DFT results

Ga$_2$PtLa (Cmmm, no. 65), -4.5% (010) biaxial strain by r²SCAN => average DOS within approximately ±0.2 eV of the Fermi level 0.503 states/eV per atom, average in-plane stress (σ$_{xx}$ + σ$_{yy}$)/2 (tensile > 0) -9.444 GPa
IrYP (P$\bar{6}$m2, no. 187) by LDA => average DOS within approximately ±0.2 eV of the Fermi level 0.676 states/eV per atom, Fermi-surface average of v$_F$ 4.717 10⁵ m/s
Pd$_2$PtCo (Pmmm, no. 47) by r²SCAN => average DOS within approximately ±0.2 eV of the Fermi level 0.917 states/eV per atom, Fermi-surface average of v$_F$ 3.465 10⁵ m/s, electron spin polarization in an energy window around E$_F$ -53.43 %, maximum site-projected spin moment 2.298 μB
Ga$_2$B$_3$N$_4$As (Imm2, no. 44) by rev-vdW-DF2 => average DOS within approximately ±0.2 eV of the Fermi level 0.155 states/eV per atom
MgYRh2Sn2 (P-3m1) by GGA-PBEsol => average DOS within approximately ±0.2 eV of the Fermi level 0.470 states/eV per atom, Voigt–Reuss–Hill shear modulus 44.62 GPa, VRH Young's modulus 116.4 GPa, elastic tensor component C$_{11}$ 199.3 GPa, elastic tensor component C$_{12}$ 84.88 GPa, elastic tensor component C$_{13}$ 60.77 GPa
Sn$_4$PdNi$_2$ (R$\bar{3}$m, no. 166) by r²SCAN => average DOS within approximately ±0.2 eV of the Fermi level 0.331 states/eV per atom
TiIr7 (Fm-3m) by LDA => average DOS within approximately ±0.2 eV of the Fermi level 0.718 states/eV per atom
IrRbCsCl$_4$Br$_2$ (I$\bar{4}$m2, no. 119), +2.4% (001) biaxial strain by optB88-vdW (remark: doubtful: the smearing may have much effect on the result) => average DOS within approximately ±0.2 eV of the Fermi level 1.148 states/eV per atom, maximum site-projected spin moment 0.004 μB
SnAu$_6$Sr$_2$ (Fm$\bar{3}$m, no. 225) by TPSS => average DOS within approximately ±0.2 eV of the Fermi level 0.361 states/eV per atom
BiCuCo (F$\bar{4}$3m, no. 216) by optPBE-vdW => average DOS within approximately ±0.2 eV of the Fermi level 1.009 states/eV per atom, Fermi-surface average of v$_F$ 3.758 10⁵ m/s, electron spin polarization in an energy window around E$_F$ -37.77 %, maximum site-projected spin moment 1.011 μB
EuGe2-type BaSi$_2$, -1.5% (11$\bar{2}$0) biaxial strain by MS1 => average DOS within approximately ±0.2 eV of the Fermi level 0.235 states/eV per atom, Fermi-surface average of v$_F$ 5.632 10⁵ m/s, E$_{strain}$ 4.597 meV per atom, average in-plane stress (σ$_{xx}$ + σ$_{yy}$)/2 (tensile > 0) -1.818 GPa
Al$_3$Ta$_2$ (Cmcm, no. 63), under 5 GPa by LDA => average DOS within approximately ±0.2 eV of the Fermi level 0.565 states/eV per atom